{"formula": "hcp Au", "xc": "WC", "density of states within about 0.2 eV of the Fermi level [states/eV per atom]": 0.303, "mean Fermi velocity [10⁵ m/s]": 12.85}
{"formula": "Nb3Pd2", "sg": "No. 139", "xc": "LDA", "density of states within about 0.2 eV of the Fermi level [states/eV per atom]": 0.761}
{"formula": "LaAu2ZnSi", "sg": "I-4m2", "case": "on the lattice of LaAu2ZnAl", "xc": "MS-B86bl", "density of states within about 0.2 eV of the Fermi level [states/eV per atom]": 0.464}
{"formula": "MgPd5", "sg": "No. 65", "xc": "MS2", "density of states within about 0.2 eV of the Fermi level [states/eV per atom]": 0.963}
{"formula": "Sc4Te3", "sg": "No. 166", "xc": "rVV10", "density of states within about 0.2 eV of the Fermi level [states/eV per atom]": 0.844, "shear modulus (Hill average) [GPa]": 29.38, "Young's modulus (Hill average) [GPa]": 75.40, "elastic constant C11 [GPa]": 95.35, "elastic constant C12 [GPa]": 26.50, "elastic constant C13 [GPa]": 47.56}
{"formula": "Sc2Ag3", "sg": "No. 139", "case": "at 5 GPa", "xc": "r2SCAN", "density of states within about 0.2 eV of the Fermi level [states/eV per atom]": 0.596}
{"formula": "RuFeO3", "sg": "Amm2", "xc": "optB88-vdW", "remark": "not the ground state", "density of states within about 0.2 eV of the Fermi level [states/eV per atom]": 0.747, "spin polarisation near the Fermi level [%]": 4.54, "largest spin moment on one atom [μB]": 3.039}
{"formula": "Mo8NbW", "sg": "P-1", "case": "on the lattice of Mo8CrW", "xc": "r2SCAN", "density of states within about 0.2 eV of the Fermi level [states/eV per atom]": 0.493}
{"formula": "CaMnAs", "sg": "No. 129", "xc": "HSE06+D3(BJ)", "density of states within about 0.2 eV of the Fermi level [states/eV per atom]": 0.146, "spin polarisation near the Fermi level [%]": -98.83, "largest spin moment on one atom [μB]": 4.198}
{"formula": "NbNiCuAl", "sg": "No. 187", "xc": "r2SCAN", "density of states within about 0.2 eV of the Fermi level [states/eV per atom]": 0.443}
{"formula": "YScZnAg", "sg": "P4mm", "xc": "PBEsol", "density of states within about 0.2 eV of the Fermi level [states/eV per atom]": 0.948, "mean Fermi velocity [10⁵ m/s]": 2.531, "shear modulus (Hill average) [GPa]": 32.66, "Young's modulus (Hill average) [GPa]": 85.95, "elastic constant C11 [GPa]": 102.5, "elastic constant C12 [GPa]": 63.75}
{"formula": "Rh3Cu2In", "sg": "No. 123", "xc": "PBEsol+SOC", "density of states within about 0.2 eV of the Fermi level [states/eV per atom]": 1.201, "largest spin moment on one atom [μB]": 0.617, "largest orbital moment on one atom, in size [μB]": 0.090}
{"formula": "SrPdGa", "sg": "No. 187", "xc": "PBEsol", "density of states within about 0.2 eV of the Fermi level [states/eV per atom]": 0.654, "shear modulus (Hill average) [GPa]": 17.26, "Young's modulus (Hill average) [GPa]": 47.04, "elastic constant C11 [GPa]": 102.5, "elastic constant C12 [GPa]": 78.00, "elastic constant C13 [GPa]": 39.28}
{"formula": "hcp Ru", "sg": "No. 194", "case": "+2% uniaxial strain along [1-100], other dimensions held", "xc": "MS-PBEl", "density of states within about 0.2 eV of the Fermi level [states/eV per atom]": 0.781, "mean Fermi velocity [10⁵ m/s]": 6.567, "energy relative to the unstrained cell [meV/atom]": 9.734, "uniaxial stress, positive in tension [GPa]": 11.74}
{"formula": "PtCuGa4", "sg": "No. 123", "xc": "r2SCAN", "density of states within about 0.2 eV of the Fermi level [states/eV per atom]": 0.304, "Drude plasma energy (mean over directions) [eV]": 7.655, "Drude plasma energy (in the basal plane) [eV]": 7.816, "Drude plasma energy (along c) [eV]": 7.320, "resistivity times mean free path, ρλ (mean over directions) [10⁻¹⁶ Ω m²]": 9.450, "resistivity times mean free path, ρλ (in the basal plane) [10⁻¹⁶ Ω m²]": 9.042}
{"formula": "AgCuSn2", "sg": "No. 123", "xc": "HSEsol", "remark": "doubtful", "density of states within about 0.2 eV of the Fermi level [states/eV per atom]": 0.295, "mean Fermi velocity [10⁵ m/s]": 10.48}
{"formula": "PtNiGe2Si2", "sg": "No. 166", "case": "-1.2% uniaxial strain along [0001]", "xc": "HISS", "density of states within about 0.2 eV of the Fermi level [states/eV per atom]": 0.250, "energy relative to the unstrained cell [meV/atom]": 1.024, "uniaxial stress, positive in tension [GPa]": -1.960}
{"formula": "Ta5Mo3", "sg": "No. 65", "xc": "AM05", "density of states within about 0.2 eV of the Fermi level [states/eV per atom]": 0.846}
{"formula": "La4Mg3Ga", "sg": "No. 166", "case": "+3% uniaxial strain along [1-100], other dimensions held", "xc": "r2SCAN", "density of states within about 0.2 eV of the Fermi level [states/eV per atom]": 1.102, "energy relative to the unstrained cell [meV/atom]": 6.202, "uniaxial stress, positive in tension [GPa]": 2.041}
{"formula": "Ge5Si2C", "sg": "Cmm2", "case": "at 12 GPa", "xc": "PBEsol", "density of states within about 0.2 eV of the Fermi level [states/eV per atom]": 0.059}
{"formula": "Sc3FeO", "sg": "No. 221", "case": "-1% biaxial strain in the (111) plane", "xc": "r2SCAN+rVV10", "density of states within about 0.2 eV of the Fermi level [states/eV per atom]": 0.918, "spin polarisation near the Fermi level [%]": 40.25, "largest spin moment on one atom [μB]": 2.838, "energy relative to the unstrained cell [meV/atom]": 2.188, "mean in-plane stress, positive in tension [GPa]": -2.286}
{"formula": "La2Ir", "sg": "P-3m1", "xc": "SOGGA", "density of states within about 0.2 eV of the Fermi level [states/eV per atom]": 0.757, "mean Fermi velocity [10⁵ m/s]": 4.207, "Drude plasma energy (mean over directions) [eV]": 3.446, "Drude plasma energy (in the basal plane) [eV]": 3.481, "Drude plasma energy (along c) [eV]": 3.376, "resistivity times mean free path, ρλ (mean over directions) [10⁻¹⁶ Ω m²]": 21.06}
{"formula": "Cu3In4", "sg": "No. 65", "xc": "WC", "density of states within about 0.2 eV of the Fermi level [states/eV per atom]": 0.325}
{"formula": "MoNi2Al", "sg": "No. 123", "xc": "SCAN+rVV10", "density of states within about 0.2 eV of the Fermi level [states/eV per atom]": 0.838, "mean Fermi velocity [10⁵ m/s]": 3.514}